With HSE06, we obtain for an O vacancy near the interface of amorphous Al2O3 on amorphous InGaZnO4 (0.4 Å into the amorphous Al2O3 from interface 2, at a site bonded to 2 Al + 2 In, Fermi level at the VBM of amorphous InGaZnO4, against O2 molecules) (remark: one site in one model; includes a wider rearrangement of the stack; not converged with the cell's size; an unsure charge correction; a lower structure may be missing; not checked against measurements) a formation energy (q = +2) of -1.68 eV.
With r2SCAN+rVV10//rev-vdW-DF2, we obtain for CHC* → C2* + H* on Ir(211) (remark: the same calculation in rev-vdW-DF2 missed its lab check) an E_TS − E_IS, with the adsorbed reactant as initial state of 1.04 eV.
With r2SCAN-D4//ωB97X-D3(BJ), we obtain for gaseous CClBr (name: bromochloromethylene) an adiabatic IE of 8.73 eV.
With r2SCAN, we obtain for a Zn atom (neighbours O at 1.90, 2.01 and 2.04 Å; H at 1.63 Å; nearest metal Zn at 2.68 Å; 1.63 Å from the defect) at an O vacancy holding one H (charge 0; as H on metal; the missing O was bonded to 1 In, 1 Ga and 2 Zn; nearest metals Zn at 1.7 Å, In at 2.1 Å, Ga at 2.3 Å, Zn at 2.4 Å and In at 3.4 Å) in non-crystalline InGaZnO4 formed by cooling at 270 kelvin per picosecond (remark: not checked against measurements; a learned potential made the glass; it may ionize in a larger cell; the isotropic part lacks core polarization; this form is never the stable one in HSE06) an A_iso(⁶⁷Zn) of 95.0 MHz, a principal ⁶⁷Zn hyperfine coupling constant of smallest magnitude of 89.0 MHz, a zinc-67 principal hyperfine parameter A of intermediate magnitude of 91.0 MHz and a largest-magnitude principal value of the ⁶⁷Zn hyperfine tensor of 103 MHz.